Simulation summary

* trigonal LuGa₃Al₂ (P-3m1): r2SCAN meta-GGA (remark: doubtful: two programs disagree under PBEsol) out-of-plane (c-axis) ρλ product 30.57 10⁻¹⁶ Ω m²